Calculated properties

According to GGA-PBEsol, L12 MnPt3 [Pm-3m] (partner: SrTiO3(001)) has a work of adhesion to SrTiO3(001) by PBEsol of 1.97 J/m² and a wetting ratio with SrTiO3(001) by PBEsol of 0.41.